First-principles data

## magnesium gallium vanadium oxide Mg2GaVO6 in R3
r2SCAN results
average Mg vibrational frequency ωav: 335 cm-1
average Ga vibrational frequency ωav: 209 cm-1
average V vibrational frequency ωav: 358 cm-1
average O vibrational frequency ωav: 460 cm-1

## NbSbF10 in P-1
r2SCAN+rVV10 results
average Nb vibrational frequency ωav: 259 cm-1
average Sb vibrational frequency ωav: 245 cm-1
average F vibrational frequency ωav: 325 cm-1

## Sn2K2Si2O7 in P-3m1
r2SCAN results
average K vibrational frequency ωav: 126 cm-1
average Sn vibrational frequency ωav: 144 cm-1
average Si vibrational frequency ωav: 584 cm-1
average O vibrational frequency ωav: 471 cm-1

## Fe2CuGe2 in Pmma
r2SCAN results
average Fe vibrational frequency ωav: 217 cm-1
average Cu vibrational frequency ωav: 149 cm-1
average Ge vibrational frequency ωav: 163 cm-1

## ZrTeS2 in P21/m
r2SCAN+rVV10 results
average phonon frequency: 195 cm-1
TD derived from the average phonon frequency: 375 K
largest phonon DOS gap: 0 cm-1
zero-point vibrational energy: 36.3 meV/atom
specific heat at constant volume at 298 K: 0.323 J g⁻¹ K⁻¹

## calcium molybdenum nitride Ca3MoN4 in Pmn21
r2SCAN results
average Ca vibrational frequency ωav: 227 cm-1
average Mo vibrational frequency ωav: 277 cm-1
average N vibrational frequency ωav: 484 cm-1

## neptunium(III) bromide in P63/m
r2SCAN+rVV10 results
average Np vibrational frequency ωav: 79 cm-1
average Br vibrational frequency ωav: 116 cm-1

## MnEu2Si2O7 in P-421m
r2SCAN+U results
average phonon frequency: 399 cm-1
TD derived from the average phonon frequency: 765 K
largest phonon DOS gap: 183 cm-1
zero-point vibrational energy: 74.1 meV/atom
specific heat at constant volume at 298 K: 0.411 J g⁻¹ K⁻¹

## Ca3BO3As in P63/mmc
r2SCAN results
average Ca vibrational frequency ωav: 195 cm-1
average B vibrational frequency ωav: 914 cm-1
average As vibrational frequency ωav: 125 cm-1
average O vibrational frequency ωav: 471 cm-1

## cesium copper titanium selenide Cs2Cu2TiSe4 in P42/mcm
r2SCAN+rVV10 results
average Cs vibrational frequency ωav: 63 cm-1
average Cu vibrational frequency ωav: 122 cm-1
average Ti vibrational frequency ωav: 288 cm-1
average Se vibrational frequency ωav: 144 cm-1

## TlPt2S3 in P-3m1
r2SCAN results
average Tl vibrational frequency ωav: 46 cm-1
average Pt vibrational frequency ωav: 126 cm-1
average S vibrational frequency ωav: 295 cm-1

## LuBi2O4I in P4/mmm
r2SCAN results
average Lu vibrational frequency ωav: 115 cm-1
average Bi vibrational frequency ωav: 114 cm-1
average O vibrational frequency ωav: 385 cm-1
average I vibrational frequency ωav: 74 cm-1